1. α-GeTe (space group R3m): r2SCAN+rVV10 (remark: without LO-TO splitting) top zone-centre optical mode 150 cm-1 [experimental value: highest zone-centre phonon 123 cm⁻¹ (rhombohedral, A1 mode, Raman)]
2. InGaAlP3 (space group P3m1): GFN1-xTB (tight binding) (remark: without LO-TO splitting) top zone-centre optical mode 388 cm-1
3. NbSn$_{2}$S$_{6}$ (space group P$\bar{3}$m1): rVV10 (remark: without LO-TO splitting) top zone-centre optical mode 349 cm-1
4. GePN$_{3}$ (space group Amm2): LDA (remark: without LO-TO splitting) top zone-centre optical mode 1102 cm-1